| Crystal | Symmetry | Theory | Result |
|---|---|---|---|
| C4H14Br2N2NiO6 | P21/c | r²SCAN+U+rVV10 | C11 75.5 GPa; C12 15.3 GPa; C13 14.8 GPa; C22 33.0 GPa; C23 19.7 GPa; C33 45.8 GPa |
| BaTa2Se6 | P-31m | r²SCAN+rVV10 | C11 82.4 GPa; C12 49.4 GPa; C13 25.3 GPa; C33 35.0 GPa; C44 10.2 GPa; C15 11.8 GPa |